DFT results

Q: What does PW6B95-D3(BJ)//ωB97X-D3(BJ) give for the product complex of the gas-phase reaction Si(CH3)2(N(CH3)2)2 + HOSiH2OSiH2OH → Si(CH3)2(N(CH3)2)(OSiH2OSiH2OH) + HN(CH3)2 (singlet; path: proton relay through the neighboring OH; second reactant: a molecular model of a pair of neighbouring silanols; surface modeled: silica) (remark: not checked against measurements)?
A: The enthalpy change from the free reactants at 298 K is -127.2 kJ mol⁻¹.

Task: estimate the rev-vdW-DF2 result for CH<sub>2</sub>C(O)CHCO adsorbed on the Cu(111) surface.
Answer: d(C_ads–Cu_surf), shortest 2.11 Å, d(O_ads–Cu_surf), shortest 2.04 Å, intra-adsorbate C–H bond length 1.09 Å, longest C–C bond in the adsorbed species 1.49 Å and maximum C-O bond length within the adsorbate 1.28 Å

Q: What does r²SCAN+rVV10 give for AlMe3 adsorbed on bare Ru(0001) (coverage 0.99 per nm², intact) (remark: this method missed its lab check; counts from the monomer, though the vapour can be largely dimers; at best metastable, as a reacted form is lower in r2SCAN+rVV10)?
A: The binding energy to the surface (negative if bound) is -2.29 eV.

Q: What does DD-r²SCAN give for interstitial N in β-Si3N4 (space group P63/m) (net spin 0 μB at charge -1 and 1 μB at charge -2, in a metastable form at charge -1) (remark: one charge is never the lowest (negative U); from an extrapolated curve; such values missed their lab check)?
A: The reorganisation energy λ for q = -2, starting at the q = -1 equilibrium geometry is 4.37 eV and the Huang-Rhys parameter for charge state -2, from the relaxed geometry of charge state -1 is 69.

Task: estimate the PBE0-D3(BJ)//ωB97X-D3(BJ) result for the gas-phase dissociative ionization e⁻ + In(O2CH)2 → In(O2CH) + O2CH⁺ (rearranged) + 2 e⁻ (remark: not checked against measurements).
Answer: thermochemical threshold E<sub>th</sub>(0 K) 9.73 eV

Q: What does r²SCAN-D4//ωB97X-D3(BJ) give for the gas-phase dissociation WOF4(OMe2) → WOF3(OMe2) + F (remark: not checked against measurements)?
A: The bond cleavage energy at 0 K is 5.44 eV.

Q: What does rev-vdW-DF2 give for SiF<sub>2</sub>CH<sub>3</sub>/RhSi(011) (MnP-type, Si-terminated, axes b < a < c)?
A: The net adsorbate charge (Bader partitioning of the electron density) is -0.04 e, the adsorbate-induced work function change, one adsorbate per 1.58 nm² is -0.17 eV and the top harmonic vibrational frequency of the adsorbed species is 3027 cm-1.

Task: estimate the RPBE//rev-vdW-DF2 result for surface decomposition of Al(CH<sub>3</sub>)I* to Al(CH<sub>3</sub>)* + I* on the Al termination of Al<sub>3</sub>Ti(110).
Answer: activation barrier relative to the adsorbed reactant 0.04 eV

Task: estimate the HSE06 result for the (C<sub>O</sub>–Si<sub>Hf</sub>) defect complex in m-HfO<sub>2</sub> (charge +1, spin 1/2, on the O site with 4 Hf at a mean 2.20 Å, about C1 symmetry, nucleus: Hf with 7 O at 2.01 to 2.37 Å, 3.37 Å from the atom with the most spin) (remark: this charge is never the stable one; the isotropic part lacks core polarization).
Answer: isotropic component of the ¹⁷⁷Hf hyperfine tensor 10.2 MHz and dipolar ¹⁷⁷Hf hyperfine coupling constant T (A∥ = a<sub>iso</sub> + 2T) 1.50 MHz

Q: What does r²SCAN+rVV10 give for SiH3(NMe2) adsorbed on fluorinated monoclinic ZrO2(-111), with 18.0 F per nm² (molecular adsorption, coverage 0.75 nm⁻²) (remark: the surface is metastable, as it has a lower form; a bond of the surface opens)?
A: The length of the shortest adsorbate-to-surface N-Zr bond is 2.49 Å, the largest Δr(Si–N) upon adsorption is 0.109 Å, the largest Δr(C–N) upon adsorption is 0.046 Å and the largest Δr(Si–H) upon adsorption is -0.013 Å.

Q: What does r²SCAN give for an O atom (bonded to 2 Ga and 2 Zn; 2.83 Å from the defect) at an O vacancy (charge 0; the missing O was bonded to 1 Ga and 3 Zn; nearest metals Ga at 1.6 Å, Zn at 1.8 Å, Zn at 2.5 Å, Zn at 2.7 Å and Ga at 3.6 Å) in amorphous gallium zinc oxide with an atomic Ga:Zn ratio of 1:1 (remark: not checked against measurements; a learned potential made the glass; with the core hole its sign may differ)?
A: The initial-state oxygen 1s core-electron binding energy minus its mean value in the film without defects is -0.22 eV and the defect-induced initial-state shift in the O 1s binding energy of the same atom is -0.13 eV.

Task: estimate the r²SCAN+rVV10//rev-vdW-DF2 result for the (0 0 1) surface plane of Rh<sub>2</sub>Si (space group Pnma, orthorhombic) (outer planes as cut: Si/Rh/Rh/Si at depths of 0.0/0.7/1.5/2.1 Å, axes: 5.5 × 3.9 × 7.4 Å) (remark: not checked against measurements).
Answer: surface energy (at mid-range chemical potentials) 2.9 J/m^2

Task: estimate the HSE06 on r²SCAN+rVV10 geometries result for polar Pca2₁ Hf<sub>0.5</sub>Zr<sub>0.5</sub>O<sub>2</sub> with cation-site fractions of 12.5% Y and 12.5% Nb (zero pressure, single Hf<sub>12</sub>Zr<sub>12</sub>Y<sub>4</sub>Nb<sub>4</sub>O<sub>64</sub> SQS realization, uniform (no nucleation or domain walls) switching through the tetragonal phase).
Answer: calculated E<sub>g</sub> (at the transition state) 4.7 eV

Task: estimate the PBE0-D3(BJ) result for the gas-phase reaction Ru(acac)3 → Ru(acac)2 + acac (acac: acetylacetonato) (remark: not checked against measurements).
Answer: BDE at 298 K 303.6 kJ mol⁻¹ and ΔS of reaction at T = 298 K and p = 1 bar 223 J/(mol K)

Task: estimate the r²SCAN + dilute-defect thermodynamics result for a Ti<sub>Al</sub> center in Al<sub>2</sub>Ti (space group Cmmm, orthorhombic) (the Al 2d position (a < b)) (remark: not checked against measurements; it's magnetic in only some functionals).
Answer: low-T effective defect formation energy, E<sub>f</sub>^eff, for the on-stoichiometry crystal 1.38 eV

Q: What does harmonic transition-state theory on optB88-vdW//rev-vdW-DF2 give for the reaction Ti(N(CH3)2)2(NH3)* → Ti(N(CH3)2)2* + NH3* on N/Ti-terminated TiN(100) (remark: the same calculation in rev-vdW-DF2 missed its lab check on barriers)?
A: The log10 of the forward rate constant in s⁻¹ at 200 °C is 6.9, the log10 of the forward rate constant in s⁻¹ at 300 °C is 7.9, the log10 of the forward rate constant in s⁻¹ at 400 °C is 8.6 and the log10 of the reverse rate constant in s⁻¹ at 300 °C, per site at unit coverages is 7.3.